First-principles data

| Formula | Space group | System | Theory | Remark | Surface energy [J/m²] |
|---|---|---|---|---|---|
| MgHf₂Ni₂ (1 0 0) surface | P4/mbm | 10.8 Å film | rMS-RPBEl | doubtful: it includes the strain energy of another functional's geometry | 2.0 |
| lithium niobate-type MgTiO₃ (112̄0) surface | - | 10.1 Å film | MACE-MPA-0+D3(BJ) (machine-learned potential) | - | 1.7 |
| PdPb₂ (1 0 0) surface | I4/mcm | 6.9 Å film | MACE-MPA-0 (machine-learned potential) | - | 0.5 |
| HgS | Pmmn | (100) surface, 8.4 Å film | Stillinger-Weber (force field) | - | 0.5 |
| GaAl₄Sb₅ (1 0 0) surface | I4̄m2 | 6.5 Å film | PET-MAD-S 1.6 (machine-learned potential) | - | 0.7 |
| Zr₂CoGa₃ (101̄0) surface | P6₃/mmc | 4.5 Å film | r²SCAN | - | 1.5 |
| Ti₂BN (0 0 1) surface | Cmcm | 9.0 Å film | PBEsol | - | 3.1 |
| Nb5Ir4Pd | P4/mmm | (101) surface, 11.2 Å film | PET-OMAD-S (machine-learned potential) | - | 2.7 |
| WSi (0 0 1) surface | P4/nmm | 11.2 Å film | HISS | doubtful: it includes the strain energy of another functional's geometry | 5.0 |
| PtAg | P4/nmm | (110) surface, 3.9 Å film | PBEsol | - | 1.8 |
| Mg₅Sn₂ (0 1 0) surface | Ibam | 14.1 Å film | PET-OMat-S (machine-learned potential) | - | 0.6 |
| Fe₃CoPt₄ (1 1 0) surface | P4/mmm | 9.5 Å film | WC | doubtful: it includes the strain energy of another functional's geometry | 2.7 |
| TaNi₄P₂ (0 0 1) surface | P4₂/mnm | 8.7 Å film | r²SCAN | - | 2.2 |
| CuSnSb₂ (1 1 0) surface | I4̄2d | 6.5 Å film | PBEsol | - | 0.6 |
| ScZr₂Ni₂ (1 0 0) surface | P4/mbm | 14.5 Å film | r²SCAN+rVV10 | - | 2.0 |
| Sr₃IrN₃ (0001) surface | P6₃/m | 13.1 Å film | SG4 | doubtful: it includes the strain energy of another functional's geometry | 0.7 |
| AgBiSF2 | Cmcm | (100) surface, 7.6 Å film | WC | doubtful: it includes the strain energy of another functional's geometry | 0.5 |
| BeZn₃Se₄ (112̄0) surface | R3m | 5.8 Å film | PBEsol | - | 0.4 |
| NbRh | Pmma | (001) surface, 14.4 Å film | HISS | doubtful: it includes the strain energy of another functional's geometry | 2.6 |
| Sr₂NiH₅ (1 0 0) surface | I4mm | 10.3 Å film | optB88-vdW | doubtful: it includes the strain energy of another functional's geometry | 0.9 |
| MnFeHfSi₂ (1 0 0) surface | I4̄m2 | 5.5 Å film | PBEsol | - | 2.7 |
| RuAsTe (0 0 1) surface | P2₁/c | 11.7 Å film | PET-MAD-S 1.6 (machine-learned potential) | - | 1.1 |
| Ti5VIr6 | Immm | (001) surface, 12.1 Å film | PET-OMat-S (machine-learned potential) | - | 2.4 |
| t-HfO₂ (1 0 1) surface | - | 8.8 Å film | LDA | doubtful: it includes the strain energy of another functional's geometry | 1.6 |
| Hf₅TaFe₄ (1 1 0) surface | P4/mmm | 8.8 Å film | PBEsol | - | 2.3 |
| Sc6IrCo5 | Cmmm | (010) surface, 19.7 Å film | BEEF-vdW | doubtful: it includes the strain energy of another functional's geometry | 1.8 |
| AgCu₂ (112̄0) surface | P3̄m1 | 4.0 Å film | HSE06 | doubtful: it includes the strain energy of another functional's geometry | 1.1 |
| L10 AuCu | P4/mmm | (101) surface, 6.6 Å film | r²SCAN | - | 1.1 |
| LaRhGa₃ (1 0 0) surface | I4mm | 6.4 Å film | r²SCAN | - | 1.2 |
| Hf₂Ni (1 0 1) surface | I4/mcm | 10.0 Å film | PET-OMat-S (machine-learned potential) | - | 1.7 |
| AuSn | Pnma | (110) surface, 9.9 Å film | PET-OMat-S (machine-learned potential) | - | 0.4 |
| CrB-type ZrSi (1 0 0) surface | - | 5.6 Å film | HISS | doubtful: it includes the strain energy of another functional's geometry | 2.6 |